Calculated properties

Zr$_2$Mn$_2$AgLiS$_8$ (space group Imm2) / MACE-MPA-0 (machine-learned potential) (remark: not the ground state) / Hill-averaged shear modulus G$_H$: 15.87 GPa / VRH-averaged elastic modulus E: 43.72 GPa / max. Γ phonon freq. (computed cell): 344.2 cm^-1 / LiMnZrS$_4$–AgMnZrS$_4$ mixing energy (Imma endmembers as reference): -2.384 meV atom⁻¹ / Poisson's ratio from the Hill-averaged bulk and shear moduli: 0.377 / polycrystalline longitudinal sound velocity: 4.627 km/s